Calculated properties

At the DD-r2SCAN level, C on O's site in monoclinic HfO2 in P21/c (on the O site with 3 Hf neighbours at a mean 2.08 Å, net spin 1 μB at charge +3 and 0 μB at charge +2) (remark: it has rearranged away from the named sites; one charge is never the lowest (negative U); the spin is unsure; such values missed their lab check) shows a luminescence band width at 0 K for capture of an electron by the defect with charge +3 of 0.54 eV.